Simulation summary

Calculations on Ga14Se7Bi2Te12 (P1, triclinic) (distant dopant pair) with r²SCAN (remark: doubtful) yield an energy of the pair relative to the two isolated defects of -0.084 eV. Calculations on LaRu2Si2N (I4/mmm) with r2SCAN+SOC yield a density of states within about 0.4 eV of the Fermi energy of 0.320 states/eV per atom. Calculations on a neutral Si-on-Mn antisite (next to 10 Mn and 2 Si) in Mn5Si (P-62m) (36-atom cell) with HSE yield a density of states within about 0.4 eV of the Fermi energy of 0.451 states/eV per atom. Calculations on Ti2Si3Ge (C2, monoclinic) with GGA-PBEsol yield a density of states within about 0.4 eV of the Fermi energy of 0.361 states/eV per atom and a mixing energy relative to TiSi2 and TiGe2 in the Fddd structure of 16.74 meV per atom. Calculations on a (110)-oriented film of Pd8ZnIn2 (thickness ≈ 12 Å, indices referred to the ordered cell, Tl substituted for the outermost In) with r²SCAN yield a density of states within about 0.2 eV of the Fermi energy of 0.422 states/eV per atom. Calculations on a Ga_Cd center in chalcopyrite cadmium tin diarsenide (on 1 of 8 sublattice sites) with rev-vdW-DF2 (remark: doubtful) yield a substitution energy E_sub of -0.1 eV. With r²SCAN, we obtain for a (110)-oriented film of MnAu2Zn (approximately 9 Å thick, with Pd on the outermost Au sites) a density of states within about 0.2 eV of the Fermi energy of 0.435 states/eV per atom, a spin polarization around the Fermi energy of -16.41 % and a largest atomic spin magnetic moment of 4.483 μ_B. With r2SCAN+rVV10, we obtain for AlSiTe (C2/m, monoclinic) a B0 of 34 GPa. With r²SCAN, we obtain for the (10-10) surface of Ti3MoAl2 (P-3m1, trigonal) (film thickness 7.7 Å) a density of states within about 0.2 eV of the Fermi energy of 0.833 states/eV per atom. Calculations on the (11-20) surface of HgZn4S3Te2 (R3m, rhombohedral) (film thickness 6.1 Å) with HSE12 yield a calculated band gap Eg of 2.9 eV. Calculations on Ta3Mo2Fe (P4/mmm, tetragonal) with r²SCAN (remark: without LO-TO splitting) yield an ω_max(Γ) of 257 1/cm. With r²SCAN, we obtain for the (100) surface of HgSe (mercury(II) selenide) (Pmmn, orthorhombic) (film thickness 10.8 Å) a conduction band minimum below the vacuum level of 4.9 eV. Calculations on the (11-20) surface of CdZn3Se2Te2 (P3m1, trigonal) (film thickness 6.3 Å) with HSE yield a calculated band gap Eg of 2.8 eV. Calculations on the (010) surface of Cr4N (Fdd2) (9.2 Å film) with r²SCAN yield a surface energy σ of 2.8 J m-2. Calculations on a Cr_Mo center (next to 6 S) in NbMo3S7Se (Pm, monoclinic) (on 1 of 6 sublattice sites) with r2SCAN+D3(BJ) yield a density of states within about 0.4 eV of the Fermi energy of 0.211 states/eV per atom, a spin polarization around the Fermi energy of -29.37 %, a total magnetization of the cell of 1.28 μ_B and a largest atomic spin magnetic moment of 1.883 μ_B. Calculations on a neutral V_H center in PH4Br (phosphonium bromide) (P4/nmm, tetragonal) (48-atom supercell) with r2SCAN+D3(BJ) yield a total magnetization of the cell of 1 μ_B and a largest atomic spin magnetic moment of 0.216 μ_B. Calculations on the (110) surface of FeCo2Pt (P4mm, tetragonal) (film thickness 5.6 Å) with HSE yield a calculated band gap Eg of 0.0 eV. With rev-vdW-DF2, we obtain for Bi8Se5S (C2/m, monoclinic) a mean bond length at the Se site for 3-fold coordination of 2.943 Å and a mean bond length at the S site for 3-fold coordination of 3.024 Å. Calculations on Ti2Ni3Cu (P-3m1, trigonal) with DFT-LDA yield a cell volume per atom of 12 Å³ per atom. With optB86b-vdW, we obtain for a neutral V_Se center (site 1 of 6) in WMo3S2Se6 (Pm, monoclinic) (24-atom supercell) a calculated widest band gap in the vicinity of the Fermi level of 0.321 eV and a calculated energy gap between occupied and unoccupied states of 0.321 eV. With r2SCAN+D3(BJ)-ATM, we obtain for a neutral H_i center in Hf4O (R-3, rhombohedral) (O-rich case, periodic cell with 30 atoms) a formation enthalpy of -0.4 eV. Calculations on the (100) surface of Cs2CdGeTe4 (I-42m, tetragonal) (film thickness 13.5 Å) with HSE yield a mean nearest-neighbour distance of 2.924 Å, a film thickness (nucleus to nucleus) of 12.04 Å and a shortest interatomic distance of 2.597 Å. Calculations on the (110) surface of HfTaW2Si2 (Fmm2, orthorhombic) (film thickness 8.7 Å) with r²SCAN yield a surface energy σ of 2.4 J m-2. With mBEEF, we obtain for the (11-20) surface of InAlPSb (P3m1, trigonal) (film thickness 4.2 Å) a conduction band minimum below the vacuum level of 3.8 eV. With HSE, we obtain for the (001) surface of Nb2VAu2 (I4/mmm, tetragonal) (film thickness 7.6 Å) a workfunction of 4.8 eV. With r2SCAN+SOC, we obtain for a neutral Au_i center in Au5Ag4Zn4 (P-1, triclinic) (26-atom supercell) (remark: doubtful: the cell, or its vacuum, may be too small for this result) a density of states within about 0.4 eV of the Fermi energy of 0.248 states/eV per atom. Calculations on La substituting for In in In (Im-3m) (1 in 32) with GGA-PBEsol (remark: doubtful) yield a substitution energy E_sub of -1.9 eV. Calculations on a neutral S vacancy (site 4 of 4) in a sheet of Hf3PtS8 (36-atom cell) with HLE16 (remark: doubtful) yield a conduction band minimum below the vacuum level of 6.6 eV. Calculations on the (101) surface of Pr2O2Te (praseodymium oxytelluride) (I4/mmm, tetragonal) (film thickness 3.8 Å) with r²SCAN yield a conduction band minimum below the vacuum level of 2.6 eV. With revTPSS, we obtain for Li2Al2Se3S (C2, monoclinic) (remark: doubtful: it includes the strain energy of another functional's geometry) a mixing energy relative to LiAlS2 and LiAlSe2 in the I-42d structure of 3.160 meV per atom. Calculations on a neutral V_Sb center (site 2 of 3) in Ga2Al6As5Sb3 (Cm, monoclinic) (48-atom supercell) with r²SCAN (remark: doubtful) yield a total magnetization of the cell of 0.307 μ_B and a largest atomic spin magnetic moment of 0.033 μ_B. Calculations on Cd3SSeTe (Cc) with GGA-PBEsol yield a cell volume per atom of 29 Å³ per atom.